First-principles data

## Si(nPr)(OMe)3 adsorbed on W(110), with half a layer of O in threefold hollows (2×1), molecular adsorption, coverage 0.59 nm⁻²
vdW-DF2 results
shortest adsorbate–surface O–W distance: 2.64 Å

## (0001) face of beta-Si$_{3}$N$_{4}$ bearing 6.0 NH$_{2}$ and 6.0 NH species per square nanometre, C atom (in C2H9N2Si; bonded to 3 H and N; one of 2 alike) of the adsorbed product of the step N-SiH(NMe2)2* + NH3 → N-SiH(NH2)(NMe2)* + HNMe2 (earlier: SiH(NMe2)3 binds at N-H and loses NMe2 as HNMe2), areal coverage of 0.67 per square nanometer
PBEsol ΔSCF on r2SCAN+rVV10 geometries results
remark: its lab check passed, but had no case like this; the product may have lower forms
C 1s binding energy (referenced to the vacuum level of the adsorbate-free surface, calibrated to one measured line): 289.92 eV

## 2H-WS$_{2}$, interstitial Fe atom (Fe$_{i}$)
DD-RSH-CAM results
remark: a lower state may be missing; less sure for a partly filled d or f shell; this method missed its lab check
(1+/2+) defect level above the top of the valence band: 1.15 eV
(1+/2+) defect level below the bottom of the conduction band: 0.47 eV
(0/1+) defect level above the top of the valence band: 1.51 eV
donor ionization energy (0/1+): 0.11 eV

## the aqueous cleavage of the Si-Ge bond of SiH(SiH3)2-GeH3 (a cluster model of SiGe) by HF2⁻, 3 further explicit waters, etchant at 1 mol/L, associative path
PBE0-D3(BJ)/SMD//B3LYP-D4 results
remark: this method missed its lab check
Gibbs free energy of the reactant complex relative to the separated reactants at 25 °C: 32.1 kJ/mol
Gibbs free energy change at 25 °C from the separated reactants to transition state 1 (Si-F bond-forming step): 68.3 kJ/mol
Gibbs free energy of the intermediate (adduct) relative to the separated reactants at 25 °C: 64.7 kJ/mol
Gibbs free energy ΔG at 25 °C of the second transition state, involving cleavage of the Si–Ge bond and 2 hydrogen transfers, referenced to infinitely separated reactants: 121.1 kJ/mol
relative Gibbs energy of the post-reaction complex (25 °C, separated reactants as zero): -2.7 kJ/mol

## AlMeCl2 adsorbed on bare Rh(111), coverage 1.01 per nm², intact
vdW-DF2 results
shortest adsorbate–surface Al–Rh distance: 2.50 Å

## reconstructed hydroxylated (0001) surface of hexagonal La$_{2}$O$_{3}$ with 5.0 of its OH groups per nm² replaced by bromine, reaction OH(surface) + 1/2 Br2(g) → Br(surface) + 1/2 O2(g) + 1/2 H2(g), 1.20 nm² slab cell
RPBE//r2SCAN+rVV10 results
remark: not checked against measurements; a rebuilt layer, which a real surface needn't reach
average reaction energy from zero to this coverage: 1.21 eV

## substrate-free HfO$_{2}$ film 8 cation layers thick, cut parallel to the (110) plane of the monoclinic P21/c crystal, surface loading of 3 HF for every 38 Å² of each face
r2SCAN+rVV10 results
remark: not checked against measurements
surface stress σ$_{s}$ parallel to the 5.25 Å side of the cell (+ tensile, − compressive): 0.65 N/m
surface stress perpendicular to the 5.25 Å cell edge (tensile positive): -0.07 N/m
shear surface stress abs(f$_{12}$) (axis 1 along the 5.25 Å lattice vector): 0.23 N/m

## amorphous In-Ga-Zn oxide (In:Ga:Zn = 1:3:6), O atom (bonded to 2 Ga and 2 Zn; 1.78 Å from the defect) at an O vacancy holding one H (charge -1; as H on metal; the missing O was bonded to 2 Ga and 2 Zn; nearest metals Ga at 1.3 Å, Zn at 1.8 Å, Zn at 2.0 Å, Zn at 3.1 Å and Ga at 3.6 Å)
r2SCAN meta-GGA results
remark: such values missed their lab check; a learned potential made the glass; metals trap two of the electrons, and in HSE06 such forms are almost never as stable as charge +1; includes a lasting rearrangement of the glass
¹⁷O quadrupolar coupling constant C_Q: 2.67 MHz
asymmetry η$_{Q}$ of the quadrupole coupling tensor: 0.56

## underdense amorphous InGaZnO$_{4}$ of density 5.53 g/cm³, 24 Zn atoms, defect-free, melt-quenched sample 6
r2SCAN meta-GGA results
remark: such values missed their lab check; a learned potential made the glass
mean absolute ⁶⁷Zn NQCC (C_Q) over all Zn nuclei: 22.7 MHz
mean zinc-67 quadrupolar coupling magnitude C_Q for the 20 atoms with 4 oxygen nearest neighbours: 23.8 MHz
mean zinc-67 quadrupolar coupling magnitude C_Q for the 4 atoms with 5 oxygen nearest neighbours: 17.3 MHz

## wurtzite AlN (space group P6$_{3}$mc, No. 186), Li–Ti defect pair (Li$_{Al}$–Ti$_{Al}$), global-minimum configuration found for each charge state
HSE06 hybrid DFT results
remark: its two charges lie on unlike sites or axes; not checked against measurements
acceptor ionization energy (1-/0): 1.32 eV
pressure coefficient of ε(0/-1) − E$_{V}$: -5 meV/GPa
pressure coefficient of E$_{C}$ − ε(0/-1): 48 meV/GPa

## bare Mo(110) surface, reaction MoCl5 → MoCl4* + Cl* at a full inhibitor layer of (dimethylamino)trimethylsilane (bound by SiMe3(NMe2) → SiC5H14N* + ½ H2; 2.0 per nm²), lateral cell area 1.54 nm², under 10 Pa of gas
transition-state theory on rev-vdW-DF2//r2SCAN+rVV10 results
remark: not checked against measurements; from a constrained structure, not a true saddle; the inhibitors move aside, over an unknown barrier; with estimated vibrations
log10 of the site-normalised net rate (s⁻¹) at 250 °C, parallel reactions not considered: 4.1
log10 of the site-normalised net rate (s⁻¹) at 400 °C, parallel reactions not considered: 4.1
log10 of the site-normalised net rate (s⁻¹) at 550 °C, parallel reactions not considered: 4.0

## interstitial H near the interface of amorphous HfO2 on amorphous InGaZn4O7, 1.1 Å into the amorphous InGaZn4O7 from interface 1, bonded to 1 O at charge +1, bonded to 1 Hf + 1 Zn at charge -1
HSE06 hybrid DFT results
remark: one site in one model
total spin moment in charge state -1: 0.00 μB
distance from the H atom to its nearest bonded neighbor, Zn, in the -1 charge state: 1.642 Å
net atomic charge on the H atom from IAO population analysis, charge state -1: -0.45 e